Compound & Symmetry & Case & observed & Theory & Remark & Result \\
\hline
Bi1 F1 Sr1 Zn1 & No. 129 & Se atom occupying a Bi lattice site (Se$_{\mathrm{Bi}}$), 1 of 8 replaced & - & LDA & doubtful: it includes the strain energy of another functional's geometry & substitution energy -0.88 eV \\
Ag3TeSeS2F & Cm & - & - & HSE06 & - & median of the energy distribution of optical transitions 6.220 eV \\
Ge1 Mn1 Y1 & - & (001) surface slab, ca. 14 Å thick, in the ordered crystal's own setting, outermost Y sites occupied by Mg & - & PBEsol+DMFT & - & calculated band-gap energy 0.00 eV \\
marcasite ferrous disulfide & No. 58 & neutral vacancy on the Fe sublattice (V$_{\mathrm{Fe}}$), supercell of 24 atoms & - & r2SCAN & - & average outward breathing displacement of the defect's nearest neighbours 0.058 Å; largest displacement of a host atom 0.085 Å \\
La2 O6 Pd1 Zn1 & No. 148 & neutral vacancy on the La sublattice (V$_{\mathrm{La}}$), pure-element reservoirs, 30-atom supercell & - & PBEsol & - & E$_{f}$ 11.91 eV \\
Ir4 Pd1 Y5 & No. 123 & neutral Ir-on-Pd antisite defect (Ir$_{\mathrm{Pd}}$), supercell of 40 atoms & - & PBEsol & - & density of states within about 0.4 eV of the Fermi energy 0.466 states/eV per atom \\
(010) manganese tetraboride surface & No. 58 & film thickness 13.3 Å & - & HSE06 & - & calculated band-gap energy 0.00 eV \\
(100) B1 Co2 Sc1 Si1 surface & No. 107 & film thickness 7.2 Å & - & PBEsol & - & density of states within about 0.2 eV of the Fermi energy 0.649 states/eV per atom \\
Mg5 Ni1 & No. 189 & neutral Mg-on-Ni antisite defect (Mg$_{\mathrm{Ni}}$), supercell of 36 atoms & - & r2SCAN & - & density of states within about 0.4 eV of the Fermi energy 0.385 states/eV per atom \\
(100) Ag1 Au1 Hf1 surface & No. 129 & film thickness 10.3 Å & - & HSE06 & - & calculated band-gap energy 0.00 eV \\
NbRu3Al2 & P4/mmm & - & - & PBEsol & - & density of states within about 0.4 eV of the Fermi energy 0.482 states/eV per atom \\
Zr2AuAg & I4/mmm & Pt substituting for Au, 1 in 8 & - & HSE06 & - & substitution energy -1.00 eV \\
ordered MoSe$_{1.75}$S$_{0.25}$ & No. 160 & - & - & r2SCAN+D3(BJ) & - & lattice parameter a 6.576 Å; unit-cell parameter c 19.39 Å \\
SnGe2SiSe8 & P2 & Cl substituting for Se (next to 1 Si and 1 Sn), 1 in 16 & - & HSE06 & - & substitution energy 0.02 eV \\
Cd1 Hg2 Te3 & No. 6 & - & - & PBEsol & - & calculated energy separation between the highest filled and lowest empty states 0.000 eV \\
As1 Cu1 Se2 & No. 62 & - & As1 Cu1 Se2 (phase not stated): formation enthalpy = -73.8 kJ/mol (298 K, EMF) & r2SCAN+rVV10 & - & ΔE$_{f}$ -0.14 eV atom⁻¹ \\
Al4 Ga1 La3 O14 Sn1 & No. 5 & - & - & MACE-MPA-0 (machine-learned potential) & - & ΔE$_{f}$ -3.06 eV atom⁻¹ \\
Ce2Si7 & Cmmm & Sn substituting for Si (4-fold site), 1 in 28 & - & HSE06 & - & density of states within about 0.4 eV of the Fermi energy 0.562 states/eV per atom \\
Sc2PdCu & P4/mmm & (110) surface, 6.9 Å film & - & HSE06 & - & calculated band-gap energy 0.00 eV \\
As2 In4 P1 Sb1 & No. 82 & neutral native As interstitial (As$_{\mathrm{i}}$), supercell of 32 atoms & - & r2SCAN & - & largest displacement of a host atom 1.500 Å \\
In1 La1 Pd1 Pt1 & - & (10$\bar{1}$0) surface slab, ~8 Å thick & - & rev-vdW-DF2 & - & density of states within about 0.2 eV of the Fermi energy 0.594 states/eV per atom \\
Al2 As7 Ga5 & No. 44 & neutral vacancy on the Al sublattice (V$_{\mathrm{Al}}$), pure-element reservoirs, 28-atom supercell & - & r2SCAN+rVV10 & - & E$_{f}$ 4.13 eV \\
(100) Fe1 Pt1 Rh2 surface & No. 119 & film thickness 7.6 Å & - & vdW-DF-C09 & - & net magnetic moment μ 1.00 μ_B/atom \\
Pt2Pd3Zn2 & C2/m & (100) surface, 13.1 Å film & - & mBEEF & - & E$_{vac}$ − E$_{F}$ 4.82 eV \\